First-principles data

HISS predicts that Co4IrNiAl6 in P4mm has a density of states within about 0.4 eV of the Fermi level of 0.274 states/eV per atom, a spin polarisation near the Fermi level of -11.97 % and a largest spin moment on one atom of 1.337 μB.